First-principles data

r2SCAN-D4/SMD//B3LYP-D4 predicts that NH3-assisted hydrolysis of the Si–H bond of the silicon cluster model SiH2(SiH3)-H in aqueous solution (associative attack at 1 molar etchant, with 3 more water molecules included explicitly) (remark: this method missed its lab check) has a maximum Gibbs energy rise from the reactants or any minimum to a later transition state at 25 °C of 73.5 kJ mol⁻¹ and a log10 of the Eyring rate constant per bond (s⁻¹) at 25 °C and 1 M etchant of -0.1.
r2SCAN-D4/SMD//B3LYP-D4 gives Si-N bond breaking by H3PO4 + H3O⁺ (aqueous, SiO_xN_y cluster model Si(OSiH3)2(NH2)-NHSiH3) (extra explicit H2O: 3, etchant: 1 mol/L, preassociated, mechanism: associative) (remark: this method missed its lab check; probably overstates the barrier, as another protonated group would leave first; ωB97M-V's Si-N barriers are far below those from measured etch rates) a maximum Gibbs energy rise from the reactants or any minimum to a later transition state at 25 °C of 21.4 kJ mol⁻¹ and a log10 of the Eyring rate constant per bond (s⁻¹) at 25 °C and 1 M preassociated etchant of 9.0.
LC-ωPBE-D3(BJ)/SMD//B3LYP-D4 predicts that the scission of the Si-N bond of Si(OH)F2-NHSiH3 (a Si3N4 model cluster) by H2F3⁻ in aqueous solution (associative attack at 1 molar etchant, with 3 more water molecules included explicitly) (remark: this method missed its lab check; ωB97M-V's Si-N barriers are far below those from measured etch rates) has a maximum Gibbs energy rise from the reactants or any minimum to a later transition state at 25 °C of 34.6 kJ mol⁻¹ and a log10 of the Eyring rate constant per bond (s⁻¹) at 25 °C and 1 M etchant of 6.7.
LC-ωPBE-D3(BJ)/SMD//B3LYP-D4 gives HO2⁻ cleavage of the Si–N bond in Si(OH)F2–NHSiH3 (Si3N4 cluster model) in aqueous solution, without O–O bond scission (associative attack at 1 molar etchant, with 3 more water molecules included explicitly) (remark: this method missed its lab check; a deeper minimum may come first, from which it would be higher; ωB97M-V's Si-N barriers are far below those from measured etch rates) a maximum Gibbs energy rise from the reactants or any minimum to a later transition state at 25 °C of 45.3 kJ mol⁻¹ and a log10 of the Eyring rate constant per bond (s⁻¹) at 25 °C and 1 M etchant of 4.9.